First-principles data

When YInN2 (R-3m) is calculated with PET-OMAD-S+D3(BJ) (machine-learned potential), the elastic constant C44 is 83.85 GPa.

When As$_4$Mn$_5$V (Cmc2$_1$) is calculated with DFT (PBE), the largest spin moment on one atom is 3.120 μB.

We ran DFT (PBE) on Bi$_{2}$FeAlO$_{6}$ (No. 123) and found that its formation energy is -1.46 eV per atom.

When W (tungsten) is calculated with DFT (PBEsol), the elastic constant C44 is 150.6 GPa, the Poisson's ratio (Hill average) is 0.293 and the longitudinal speed of sound in a polycrystal is 5.244 km/s. Experimentally, it has a C44 of 161 GPa (cubic, single crystal, 298 K, adiabatic), a Poisson's ratio of 0.284 (bcc, 293 K) and a longitudinal speed of sound of 5410 m/s.

When HfS$_6$SnZr (P3m1) (external pressure of 6 GPa) is calculated with DFT (PBE), the change in volume is -7.235 %.

We ran MACE-MPA-0 (machine-learned potential) on Na3AsS4 (P-421c) (+2.4% biaxial strain in the (100) plane) and found that its volume is 23.5 Å³ per atom.

When ordered Hf$_{0.5}$Zr$_{0.5}$Sn$_{0.5}$Ge$_{0.5}$O$_4$ (Pm) (-0.5% uniaxial strain parallel to [001]) is calculated with HSE06@PBE, the calculated smallest direct gap is 3.868 eV.

We ran DFT (PBE) on HfTi4N5 (Immm) (+2.4% shear strain between [010] and [001]) and found that its calculated band gap is 0.00 eV.